Simulation summary

Formula, Symmetry, System, Method, Remark, ω_max(Γ) [1/cm]
AgCuGa₂O₄ (silver copper gallium oxide), "P-6m2, no. 187", -2.4% isotropic strain within the (0001) plane, HSE06 hybrid DFT, without LO-TO splitting, 757
Pt5Pb3, Cmmm, -, HSE06 hybrid DFT, without LO-TO splitting, 149